Computed values

At the RPA on r2SCAN's orbitals level, an extra Ti atom in amorphous HfO2 (charge +4, mean over cells) (remark: not checked against measurements; a learned potential made the glass; a saddle is unconfirmed; a lower path may be missing; may be too low, as a lower state was found; from 1 of 4 cells) shows a change from r2SCAN in the barrier to migrate 10 Å from the lowest site of 0.13 eV.

At the rev-vdW-DF2 level, the band of the antisymmetric Si-N stretch of NH bonded to two Si (the higher in wavenumber of 2 such; one mode per cell) at the reacting site after the step N-H* + Si(nPr)Cl3 → N-Si(nPr)Cl2* + HCl on β-Si<sub>3</sub>N<sub>4</sub>(0001) surface terminated with 6.0 NH<sub>2</sub> and 6.0 NH per nm² (lateral cell size 1.5 nm²) (remark: such values missed their lab check in r2SCAN+rVV10; the product may have lower forms) shows an ω<sub>harm</sub> of 993 1/cm.

According to RPBE on r2SCAN geometries, Au diffusion by exchange with a vacancy in RhAl (space group Pm-3m) (substitutional on the Al site, paired with V_Al) (remark: not checked against measurements; activation energies built on it missed their lab check) has a barrier to long-range 3D migration of 2.33 eV and an energy of the highest solute–vacancy exchange transition state above the lowest-energy solute–vacancy pair of 2.33 eV.

At the HISS level, an O vacancy with added 2 F near the interface of HfO2/SiO2 on Si(001) (model 2) (0.0 Å into the Si from interface 1, the upper (001) face of Si against SiO2) (remark: one site in one model; shallow levels aren't counted) shows a charge state stable for all Fermi levels in the Si band gap of 0.00 e.

According to r2SCAN on HSE06 geometries, the (H<sub>i</sub> + Y<sub>La</sub>) complex in hexagonal La<sub>2</sub>O<sub>3</sub> (space group P-3m1) (charge 0, spin 1/2, about Cs symmetry, nucleus: O with 4 La at 2.35 to 2.43 Å and 1 H at 2.48 Å, 2.48 Å from the atom with the most spin) (remark: this charge is never the stable one) has a ¹⁷O quadrupolar coupling constant C<sub>Q</sub> of -0.33 MHz and a net unpaired spin inside the atomic Voronoi polyhedron of 0.054 electrons.

According to ωB97M-V/SMD//B3LYP-D4, the aqueous cleavage of the Si-C bond of SiF3-CH2SiH3 (a cluster model of SiC or SiCO) by two HF (3 further explicit waters, etchant at 1 mol/L, its parts already together, associative path) (remark: this method missed its lab check) has an in vacuo electronic energy contribution to the free energy of activation at 25 °C of 109.2 kJ mol⁻¹, a continuum solvation correction ΔΔG_solv to the free-energy barrier at 25 °C of -31.5 kJ mol⁻¹, a zero-point energy contribution to the Gibbs free energy of activation at 25 °C of 5.0 kJ mol⁻¹, a thermal correction to ΔH‡ at 25 °C (ZPE not included) of -1.1 kJ mol⁻¹ and an entropic component of the activation free energy (−TΔS, 25 °C) of 58.3 kJ mol⁻¹.

At the RPBE//rev-vdW-DF2 level, the reaction (Cp)* → cyclo[CCHCHCHCH]* + H* on Si-terminated hexagonal MoSi2(10-11) (remark: not checked against measurements) shows a Δ<sub>r</sub>E for separately adsorbed species of -0.31 eV.

According to hybrid DFT (HSE06), a Si dangling bond (backed by two Si and one O) with added SH near the interface of Al2O3 on Si(001) (0.6 Å into the Si from interface 2, the lower (001) face of Si against Al2O3) (remark: one site in one model; the passivant also bonds to other atoms) has a net spin magnetic moment in charge state 0 of 0.00 Bohr magnetons.

At the r2SCAN+rVV10//rev-vdW-DF2 level, N2 adsorbed on Mo(110) precovered with 1.7 C6H6 per nm² (1.75 nm² cell) (remark: the same calculation in rev-vdW-DF2 missed its lab check on clean surfaces) shows an energy of adsorption (negative = exothermic) of -1.85 eV.

According to RPBE//rev-vdW-DF2, HCOOH* dissociation into HCO* and OH* on Pt(111) (remark: not checked against measurements) has a Δ<sub>r</sub>E for separately adsorbed species of 0.81 eV.

At the r2SCAN+rVV10 level, the band of the bend of OH bonded to Si (mixed with the Si-O stretch of OH bonded to Si; motion of the slab's own bonds; the highest in wavenumber of 3 such; one mode per cell) at the reacting site before the step O-H* + O-MoOCl3* → (O)2MoOCl2* + HCl (earlier: MoOCl4 binds at O-H and loses Cl as HCl) on a-SiO<sub>2</sub> surface at a coverage of 4.1 OH/nm² (lateral cell size 1.5 nm²) (remark: such values missed their lab check in r2SCAN+rVV10; one small patch, and a learned potential made the glass) shows an ω<sub>harm</sub> of 983 1/cm.

According to HSE06 on r2SCAN geometries, an ordered alloy with tin at a site fraction x = 1/8 on the germanium sublattice of Ge (space group Fd-3m) (Ge<sub>7</sub>Sn (P-43m), uncharged cell, pure shear stress on (111) along [11-2], other stresses zero) (remark: on a coarse k-mesh that may miss the band edges) has an E<sub>g</sub> at the highest stress reached in r2SCAN (highest filled to lowest empty state, 0 if the impurity supplies carriers) of 0.00 eV.

According to PBEsol on HSE06 geometries, the Y<sub>Hf</sub> defect in zircon-type HfSiO<sub>4</sub> (charge 0, spin 1/2, about C1 symmetry, nucleus: O with 1 Si at 1.64 Å and 2 Hf at 2.14 to 2.26 Å, 2.66 Å from the atom with the most spin) (remark: the defect's images may have set the spin's place) has an isotropic hyperfine interaction with the oxygen-17 nucleus of -3.81 MHz, a uniaxial hyperfine constant b of the oxygen-17 nucleus (A∥ = a + 2b) of -2.74 MHz, a ¹⁷O quadrupolar coupling constant C<sub>Q</sub> of 3.10 MHz and a net unpaired spin inside the atomic Voronoi polyhedron of 0.016 electrons.

At the DFT (r2SCAN) level, an O atom (bonded to 4 In; 3.88 Å from the defect) at an O vacancy holding two H (charge 0; as two H on metals; the missing O was bonded to 3 In; nearest metals In at 1.8 Å, In at 2.2 Å, In at 2.3 Å, In at 3.1 Å and In at 3.3 Å) in amorphous oxide of In and Zn in the atomic ratio 5:1 (remark: not checked against measurements; a learned potential made the glass; includes a lasting rearrangement of the glass; with the core hole its sign may differ) shows an initial-state O 1s core-level shift (CLS) from the mean O binding energy in the defect-free film of 0.47 eV and an initial-state O 1s core-level binding energy shift relative to the same atom in the defect-free structure of 0.07 eV.

At the ωB97M-V/SMD//B3LYP-D4 level, INT2 on the aqueous-phase pathway for Si–N bond breaking by HF in the SiF<sub>3</sub>-N(SiH<sub>3</sub>)<sub>2</sub> cluster model of silicon nitride (6 further explicit waters, etchant at 1 mol/L, associative path; at this point: adduct) shows a Wiberg bond index of the Si–N bond to the leaving group of 0.61, an intrinsic atomic orbital partial charge on the central silicon atom of 1.93 e, a leaving-nitrogen IAO charge of -1.33 e and a new-bond Si–O Wiberg index of 0.39.

At the HSE06 on r2SCAN geometries level, an O atom (bonded to 1 Ga and 3 Zn; 3.63 Å from the defect) at an O vacancy (charge +2; the missing O was bonded to 1 Ga and 3 Zn; nearest metals Ga at 2.1 Å, Zn at 2.4 Å, Zn at 2.4 Å, Zn at 2.6 Å and Zn at 3.3 Å) in amorphous Ga-Zn oxide (Ga:Zn = 1:2) (remark: such values missed their lab check; a learned potential made the glass; includes a lasting rearrangement of the glass) shows a ¹⁷O quadrupole coupling constant (C_Q) of -2.94 MHz.

According to harmonic transition-state theory on RPBE//rev-vdW-DF2, the reaction Hf(N(CH3)2)2(NH3)* → Hf(HN(CH3)2)(N(CH3)2)(NH2)* on Hf/N-terminated HfN(100) (remark: further bonds break past the saddle) has a log10 of the forward rate constant in s⁻¹ at 200 °C of 2.7, a log10 of the forward rate constant in s⁻¹ at 300 °C of 4.4, a log10 of the forward rate constant in s⁻¹ at 400 °C of 5.6 and a lg(k<sub>rev</sub>/s⁻¹) at 300 °C of 2.1.

According to r2SCAN-D4//ωB97X-D3(BJ), the gas-phase oxidative-addition pathway from IrH(PF<sub>3</sub>)<sub>3</sub> + CH<sub>3</sub>OH to IrH<sub>2</sub>(CH<sub>3</sub>O)(PF<sub>3</sub>)<sub>3</sub> (remark: the same calculation in ωB97M-V missed its lab check on activation energies; the saddle lies below the product; strong spin-orbit coupling is left out) has an activation enthalpy at 298 K relative to the separated reactants on the singlet surface of 67.7 kJ mol⁻¹.

According to r2SCAN+rVV10, an unsupported 8-cation-layer Hf<sub>0.5</sub>Zr<sub>0.5</sub>O<sub>2</sub> (100) slab cleaved from the tetragonal P42/nmc phase (orientation given in the axes of a 3.6 × 3.6 × 5.2 Å cell, Hf planes alternating with Zr planes, 1 HCl per surface, in-plane cell area 37 Å²) (remark: not checked against measurements) has an average net cation charge from Bader analysis in cation layer 1 from the surface, mean of both surfaces of 2.62 e, an average net cation charge from Bader analysis in cation layer 2 from the surface, mean of both surfaces of 2.68 e, an average net cation charge from Bader analysis in cation layer 3 from the surface, mean of both surfaces of 2.67 e and an average net cation charge from Bader analysis in cation layer 4 from the surface, mean of both surfaces of 2.68 e.

At the HSE06 on r2SCAN geometries level, Cr on Ga's site at the perfect basal screw dislocation in GaN (space group P63mc) (Burgers vector 1/3⟨11-20⟩, line along ⟨11-20⟩, core structure: shuffle set, in the middle of a six-membered ring, one defect per 12.7 Å of line) (remark: the same calculation in r2SCAN missed its lab check in Si) shows a defect–dislocation binding energy at E<sub>F</sub> = E<sub>V</sub> + 0.16 eV, positive for attraction of 0.31 eV and a defect–dislocation binding energy at E<sub>F</sub> = E<sub>V</sub> + 2.98 eV, positive for attraction of 1.57 eV.

According to PBEsol on HSE06 geometries, Al on Ge's site next to interstitial H in α-quartz GeO2 (space group P3121) (charge +1, spin 1/2, about C1 symmetry, nucleus: Ge with 4 O at 1.73 to 1.74 Å, 3.56 Å from the atom with the most spin) (remark: HSE06, which gave the structure, may spread the hole too far; the isotropic part lacks core polarization) has an isotropic component of the germanium-73 hyperfine tensor of 2.60 MHz and a ⁷³Ge anisotropic hf coupling A<sub>aniso</sub> (A∥ = A<sub>iso</sub> + 2A_aniso) of -0.06 MHz.

At the PBEsol on HSE06 geometries level, the (N<sub>O</sub> + N<sub>O</sub>) complex in MgO (charge +2, spin 1, about D2h symmetry, nucleus: Mg with 4 O at 1.91 to 2.17 Å and 2 N at 2.01 to 2.03 Å, 2.01 Å from the atom with the most spin, mean of 2 alike) (remark: the isotropic part lacks core polarization) shows a ²⁵Mg isotropic hyperfine coupling constant of 1.95 MHz and a b(²⁵Mg) = (A∥ − a)/2 of -0.46 MHz.

According to rev-vdW-DF2, the band of the symmetric N-C stretch of CH3 bonded to N (one mode per cell) at the reacting site before the step NMe2* → NMe* + CH3* (earlier: NMe2 is adsorbed alone) on bare Ru(0001) (1.0 nm² cell) (remark: not checked against measurements) has an infrared intensity per cell for polarization perpendicular to the surface of 5.1 km/mol.

According to DFT (r2SCAN), a Ga atom (bonded to 4 O; 2.36 Å from the defect) at interstitial H (charge -1; as a hydroxyl; nearest metals Zn at 2.3 Å, Ga at 2.4 Å, Ga at 2.5 Å, Ga at 2.7 Å and Ga at 2.8 Å) in amorphous oxide of Ga and Zn in the atomic ratio 2:1 (remark: not checked against measurements; a learned potential made the glass; metals trap two of the electrons; includes a lasting rearrangement of the glass; without the cell's charged background, about 0.2 eV higher per unit of positive charge; with the core hole its sign may differ) has an initial-state Ga 1s core-level shift (CLS) from the mean Ga binding energy in the defect-free film of 0.18 eV and an initial-state Ga 1s core-level binding energy shift relative to the same atom in the defect-free structure of 0.24 eV.

According to r2SCAN with semicore states, an O atom (bonded to 2 In and 2 Ga at 1.88 to 2.36 Å) in amorphous oxide of In and Ga in the atomic ratio 1:1 (pristine structure from quench run 6) (remark: such values missed their lab check; a learned potential made the glass) has a ¹⁷O quadrupole coupling constant (C_Q) of 2.94 MHz.

At the RPBE level, one adsorbed Co atom on an Re(0001) substrate (remark: the same calculation in r2SCAN+rVV10 missed its lab check on barriers) shows a hopping diffusion barrier E<sub>hop</sub> along the lowest-barrier direction of 0.259 eV.

At the DFT (r2SCAN) level, an O atom (bonded to 1 Ga and 2 Zn; 2.69 Å from the defect) at interstitial H (charge +1; as a hydroxyl; nearest metals Ga at 2.3 Å, Zn at 2.5 Å, In at 2.6 Å, Ga at 3.0 Å and In at 3.2 Å) in amorphous In-Ga-Zn oxide (In:Ga:Zn = 2:3:1) (remark: such values missed their lab check; a learned potential made the glass) shows a ¹⁷O quadrupole coupling constant (C_Q) of 3.96 MHz and an asymmetry parameter η of the electric field gradient tensor of 0.83.

At the r2SCAN-D4/SMD//B3LYP-D4 level, the Ti-N bond-breaking reaction in wet etching of an oxidized titanium nitride surface (modeled as the cluster TiF<sub>3</sub>-NH<sub>2</sub>) by aqueous H<sub>3</sub>PO<sub>4</sub> (+3 explicit H₂O, c(etchant) = 1 mol/L, metal first coordinates the entering group, alternative to the most favorable path found) (remark: this method missed its lab check; the metal has fewer neighbors than in many solids, so may react far more easily than its film; the metal may hold too few waters; ωB97M-V's barriers on metals are below measured ones) shows a free energy of activation ΔG<sub>act</sub> (25 °C, max. rise from reactants or any prior minimum) of 41.0 kJ mol⁻¹.

At the DFT (r2SCAN) level, an extra Ni atom in amorphous SrTiO3 (charge +1, mean over cells' lowest sites) (remark: a learned potential made the glass) shows a Bader charge of Ni of 0.70 e and a net spin moment of 1 Bohr magnetons.

At the HSE06+D3(BJ) level, a near-interface S vacancy complexed with 2 F atoms at a-Al<sub>2</sub>O<sub>3</sub>/monolayer MoS<sub>2</sub> (located in the single layer of MoS<sub>2</sub>, 1.5 Å off interface #1) (remark: one site in one model; its depth differs with its charge) shows a net spin magnetic moment in charge state 0 of 0.00 Bohr magnetons.

At the DFT (r2SCAN) level, diffusion of interstitial He in WC (space group P-6m2) (at the highest-energy transition state for diffusion along [001], He coordinated by 3 C and 6 W) shows a ħω of He (softer of two modes perpendicular to the path, fixed host) of 131 meV and a vibrational quantum of He for the higher of two modes orthogonal to the reaction coordinate (rigid host) of 131 meV.

At the LDA + Landauer transport level, manganese occupying aluminum sites at a Σ7 (321)/[-111] symmetrical tilt boundary in RuAl with the CsCl structure (solute coverage of 1.0 nm⁻²) (remark: the same calculation in r2SCAN missed its lab check on pure metals' clean boundaries; the solute hardly binds there; the solute's site lies off the boundary plane; what a magnetic solute adds depends strongly on the functional; may not be converged) shows a segregation-induced change in GB specific resistance of 0.17 fΩ m², an ASR (area-specific resistance) of 1.23 fΩ m², a R̄ of 62.7 % and an area-normalized Landauer conductance of 0.5098 ×10¹⁵ S/m².